Computed values

Within r2SCAN-L, a neutral Hf vacancy (site 3 of 3) in trigonal Hf5TaC4N2 (space group P-3m1) (36-atom cell) is found to have a density of states within about 0.4 eV of the Fermi level of 0.193 states/eV per atom.